methylated amorphous SiO2 (a model of SiOCH), with 2.8 Si-CH3 and 1.4 OH per nm², reaction O-H* + Ru(EtCp)(NC4H4) → O-Ru(EtCp)* + pyrrole (Ru(EtCp)(NC4H4) = (ethylcyclopentadienyl)(pyrrolyl)ruthenium) at a full inhibitor layer of acetic acid (bound by AcOH + OH* → C2H3O2* + H2O; 0.7 per nm²), 1.45 nm² cell, gas at 10 Pa
functional: transition-state theory on r2SCAN+rVV10
remark: not checked against measurements; one patch of a glass that a learned potential made; the slab may have a lower form; with estimated vibrations
Arrhenius activation energy for desorption of the gaseous product at 250 °C: 0.90 eV
log10 of the product desorption prefactor in s⁻¹ (250 °C): 17.4
log10 k_des (k_des in s⁻¹) for the gaseous product at 250 °C: 8.8